Calculated properties

| Crystal | Symmetry | Case | Method | Result | measured |
|---|---|---|---|---|---|
| Sr2Nb2O7 (strontium pyroniobate) | #12 | in the Ca2Nb2O7 lattice | DFT-r2SCAN | computed Eg (direct) 4.712 eV | unstrained Sr2Nb2O7 (layered perovskite, Cmc21): band gap = 3.9 eV |
| CdHg2S3 | #44 | in the MgHg2S3 lattice | HISS | computed Eg (direct) 1.410 eV | - |
| ordered Sn0.1Si0.9 | #160 | - | DFT-HSE06 | computed Eg (direct) 1.028 eV; reciprocal of the direction-averaged inverse hole effective mass 0.236 m₀ | - |
| CdLaLuSiO6 | #146 | in the MgLaLuSiO6 lattice | BEEF-vdW | computed Eg (direct) 4.689 eV | - |